First-principles data

MACE-MPA-0 (machine-learned potential) gives tetragonal Mg5 Sc3 (space group I4/mmm) (remark: without LO-TO splitting) a highest zone-center phonon frequency of 246 cm⁻¹.

r2SCAN meta-GGA predicts that hexagonal Au1 Ca3 Ge2 In3 (space group P-62m) has a volume of 24 Å³ per atom.